{"formula": "OH + bare TiN(111) (Ti-terminated) system", "case": "molecular adsorbate, areal density 1.08 nm⁻²", "xc": "r2SCAN+rVV10", "remark": "the slab's magnetism is unchecked; the slab's magnetism is probably much exaggerated; at best metastable, as a reacted form is lower in r2SCAN+rVV10", "shortest bond from adsorbate O to surface Ti [angstrom]": 2.13, "maximum adsorption-induced O–H bond length change [angstrom]": -0.012}